DFT results

KLaSi₄ (Pmmm) by PBE → DOS within ~0.2 eV of EF 0.329 states/eV per atom
AuAg₃In₄ (P3m1), uniaxial strain ∥ [0001]: +2.4% by RPBE+D3 → DOS within ~0.2 eV of EF 0.305 states/eV per atom
MnS (Fm-3m) by LDA → DOS within ~0.2 eV of EF 0.782 states/eV per atom, mean magnitude of the group velocity on the Fermi surface 5.650 10⁵ m/s, spin polarization ratio near the Fermi energy -28.94 %, largest on-site spin moment 3.188 Bohr magnetons [observed: MnS (α, Fm-3m): ordered moment 5 μB (for Mn, low temperature, neutron diffraction)]
Hf₂Ge (I4/mcm), +3% (100) biaxial strain by SCAN → DOS within ~0.2 eV of EF 0.429 states/eV per atom
MgCuSn₂H₆ (Amm2) by rev-vdW-DF2 → DOS within ~0.2 eV of EF 0.142 states/eV per atom
NiLi (Pm-3m) by PBE → DOS within ~0.2 eV of EF 0.856 states/eV per atom, mean magnitude of the group velocity on the Fermi surface 3.493 10⁵ m/s
SrCu₂O₃ (Cmmm) by r²SCAN → DOS within ~0.2 eV of EF 0.304 states/eV per atom
Ti3Zn (Pmm2), -1.5% biaxial strain in the (001) plane by PBE → DOS within ~0.2 eV of EF 1.102 states/eV per atom, mean magnitude of the group velocity on the Fermi surface 1.496 10⁵ m/s, E(ε) − E(0) 5.118 meV per atom, half-trace of the in-plane stress tensor (compression negative) -2.887 GPa
Mn3WP2As2 (Pm) by r²SCAN → DOS within ~0.2 eV of EF 0.410 states/eV per atom, spin polarization ratio near the Fermi energy 0.36 %, largest on-site spin moment 2.551 Bohr magnetons
In2ScAlO6 (P4/mmm) by PBE → DOS within ~0.2 eV of EF 0.388 states/eV per atom
FePd₆Au (P4/mmm), +1.5% (110) biaxial strain by PBE → DOS within ~0.2 eV of EF 0.994 states/eV per atom, spin polarization ratio near the Fermi energy -33.44 %, largest on-site spin moment 3.309 Bohr magnetons, E(ε) − E(0) 5.557 meV per atom, half-trace of the in-plane stress tensor (compression negative) 3.836 GPa
ReB₂ (Pmmn) by rSCAN → DOS within ~0.2 eV of EF 0.274 states/eV per atom
ordered Hf₀.₂Ti₀.₈N (I4/m), uniaxial strain ∥ [001]: +2% by r²SCAN → DOS within ~0.2 eV of EF 0.419 states/eV per atom, E(ε) − E(0) 6.253 meV per atom, longitudinal stress in uniaxial tension (+) or compression (−) 10.21 GPa
NiSbTe₄ (P2/m), uniaxial strain ∥ [100]: -0.8% by PBE+D3(BJ) → DOS within ~0.2 eV of EF 0.594 states/eV per atom
rock-salt GaAs (Fm-3m) by PBE → DOS within ~0.2 eV of EF 0.550 states/eV per atom, mean magnitude of the group velocity on the Fermi surface 9.532 10⁵ m/s
CuCo₂AlO₄ (C2/m), +0.75% (001) biaxial strain by PBE → DOS within ~0.2 eV of EF 0.352 states/eV per atom, E(ε) − E(0) 1.201 meV per atom, half-trace of the in-plane stress tensor (compression negative) 2.428 GPa
PtNi₃Ge₄ (Pm) by PBEsol → DOS within ~0.2 eV of EF 0.315 states/eV per atom
LiAg₂Ge (Fm-3m), lattice fixed to that of LiAg₂In by PBE → DOS within ~0.2 eV of EF 0.272 states/eV per atom, mean magnitude of the group velocity on the Fermi surface 8.911 10⁵ m/s
Hf₄GeAlC₂ (P-6m2) by rev-vdW-DF2 → DOS within ~0.2 eV of EF 0.362 states/eV per atom
Ta₂NbSe₂Te₄ (Cm), under uniaxial strain of +1.5% in the [001] direction, other dimensions fixed by optB88-vdW → DOS within ~0.2 eV of EF 0.437 states/eV per atom, E(ε) − E(0) 1.113 meV per atom, longitudinal stress in uniaxial tension (+) or compression (−) 0.853 GPa
Hf₅C₂N₃ (I4/mmm) by PW91 → DOS within ~0.2 eV of EF 0.231 states/eV per atom
NaLaFeTaO₆ (F-43m) by vdW-DF-C09 → DOS within ~0.2 eV of EF 0.294 states/eV per atom, spin polarization ratio near the Fermi energy 7.64 %, largest on-site spin moment 3.717 Bohr magnetons
TiVGe₂Si₂ (F222), lattice fixed to that of TiTaGe₂Si₂ by PBEsol → DOS within ~0.2 eV of EF 0.391 states/eV per atom
Hf₂TiVN₄ (P4mm), under uniaxial strain of -3.6% in the [100] direction, other dimensions fixed by revTPSS → DOS within ~0.2 eV of EF 0.470 states/eV per atom